Calculated properties

DFT-r2SCAN predicts that Ti3TaAl8 (Amm2, no. 38) has an electronic density of states near the Fermi level (within about 0.4 eV) of 0.400 states/eV per atom.

mBEEF predicts that CaYNi2As2 (P63/mmc, no. 194) has an electronic density of states near the Fermi level (within about 0.4 eV) of 0.478 states/eV per atom.

DFT-PBEsol gives a neutral zirconium-site vacancy in ordered Hf0.5Zr0.5 (P-6m2, no. 187) (biaxial ε∥ = +3% on (0001), 36 atoms/cell) an electronic density of states near the Fermi level (within about 0.4 eV) of 1.005 states/eV per atom.

r2SCAN+SOC predicts that a neutral zirconium-site vacancy in Zr2NbCN2 (I4/mmm, no. 139) (cell size N_atoms = 30) has an electronic density of states near the Fermi level (within about 0.4 eV) of 0.237 states/eV per atom.

DFT-HSE06 predicts that a hafnium-for-zirconium substitution in ZrTi4Co (P4/mmm, no. 123) (1-in-4 replacement) has an electronic density of states near the Fermi level (within about 0.4 eV) of 0.809 states/eV per atom, a spin polarization P close to the Fermi level of 1.95 %, a net spin magnetisation per cell of 1.27 μ_B and a maximum site-projected spin moment of 1.624 μ_B.

DFT-HSE06 predicts that a cadmium-for-copper substitution (site 1 of 2) in famatinite-type Cu3AsSe4 (with 6.67% cadmium) (remark: doubtful: the average over energy may be far from the value at the Fermi level itself, and can even change the other way) has an electronic density of states near the Fermi level (within about 0.4 eV) of 0.157 states/eV per atom.

optPBE-vdW gives a neutral native nitrogen interstitial in Ti3GeN (Cmcm, no. 63) (cell size N_atoms = 30) an electronic density of states near the Fermi level (within about 0.4 eV) of 0.556 states/eV per atom.

DFT-PBEsol gives Ga substituting for Si in WCoGe2Si2 (P4/mmm) (12.5% Ga) an electronic density of states near the Fermi level (within about 0.4 eV) of 0.323 states/eV per atom.

EV93 gives a neutral rhodium-site vacancy in MgZr2Rh (P4mm, no. 99) (cell size N_atoms = 32) an electronic density of states near the Fermi level (within about 0.4 eV) of 0.640 states/eV per atom.

DFT-HSE06 gives a bismuth-for-tantalum substitution (next to 2 Mo, 2 Ta and 4 W) in Ta3W3Mo2 (Amm2, no. 38) (1-in-12 replacement) an electronic density of states near the Fermi level (within about 0.4 eV) of 0.470 states/eV per atom.

DFT-HSE06 gives a zinc-for-platinum substitution (site 1 of 7) in Pt11Al5 (P2/m, no. 10) (1-in-22 replacement) an electronic density of states near the Fermi level (within about 0.4 eV) of 0.179 states/eV per atom.

DFT-HSE06 gives a neutral antimony antisite on the phosphorus site in Sr4SbP2 (I-42d, no. 122) (cell size N_atoms = 28) an electronic density of states near the Fermi level (within about 0.4 eV) of 0.605 states/eV per atom.